DFT results

1. inverse spinel NiFe2O4 in Imma, transition: Curie: r2SCAN+U fit to orders, Monte Carlo Curie temperature by the fit to orders 718 K [observed: NiFe2O4 (Fd-3m): Curie temperature 858 K (ferrimagnetic)]
2. rhombohedral La2NiMnO6: r2SCAN+U fit to orders, Monte Carlo Curie temperature by the fit to orders 259 K [observed: La2NiMnO6 (double perovskite): Curie temperature 275 K]
3. MnFe2O4 in Imma, transition: Curie: r2SCAN+U fit to orders, Monte Carlo Curie temperature by the fit to orders 806 K [observed: MnFe2O4 (inverse spinel): Curie temperature 573 K]
4. VOF in Cm, transition: Curie: r2SCAN+U fit to orders, Monte Carlo Curie temperature by the fit to orders 267 K
5. RbCr5Se8 in C2/m: r2SCAN fit to orders, Monte Carlo Curie temperature by the fit to orders 156 K
6. Sr2CrO4Cl in Pbcm: r2SCAN+U fit to orders, Monte Carlo Curie temperature by the fit to orders 2 K
7. TiVCl6 in R-3, transition: Curie: r2SCAN+U fit to orders, Monte Carlo Curie temperature by the fit to orders 40 K
8. Fe3VO6 in R-3, transition: Curie: r2SCAN+U fit to orders, Monte Carlo Curie temperature by the fit to orders 718 K
9. BiMnO3 in C2/c, transition: Curie: r2SCAN+U fit to orders, Monte Carlo Curie temperature by the fit to orders 274 K [observed: Curie temperature 102 K (monoclinic perovskite)]
10. MnPd2F6 in P-31m, transition: Curie: r2SCAN+U fit to orders, Monte Carlo Curie temperature by the fit to orders 382 K
11. MnO(OH) in P21, transition: Curie: r2SCAN+U fit to orders, Monte Carlo Curie temperature by the fit to orders 118 K
12. CrOCl in Pmmn, transition: Curie: r2SCAN+U fit to orders, Monte Carlo Curie temperature by the fit to orders 60 K
13. NiMn2(BO3)2 in Pnn2, transition: Curie: r2SCAN+U fit to orders, Monte Carlo Curie temperature by the fit to orders 49 K
14. LiCr5Se8 in C2/m: r2SCAN fit to orders, Monte Carlo Curie temperature by the fit to orders 251 K
15. CoFeF6 in P-1, transition: Curie: r2SCAN+U fit to orders, Monte Carlo Curie temperature by the fit to orders 405 K
16. MgV3O6 in P1, transition: Curie: r2SCAN+U fit to orders, Monte Carlo Curie temperature by the fit to orders 146 K